Computed values

GaAlS2Se (Cm) by DFT (PBEsol) → bulk elastic modulus 33 GPa
ZnO (P42/mnm) by DFT (r2SCAN) (remark: doubtful) → total (electronic + ionic) dielectric constant 8.7; vs lab value: ZnO (hexagonal, P63mc): static permittivity 8.2